Calculated properties

According to RPBE + defect scattering theory, the niobium silicide NbSi2 in P6_222, no. 180 (remark: not checked against measurements; this defect holds the excess only below a site fraction of about 3e-13 at 400 °C) has a dilute-limit residual resistivity increase per at.% of excess Nb, off-stoichiometry accommodated by vacancies on the Si sublattice of 151 micro-ohm cm.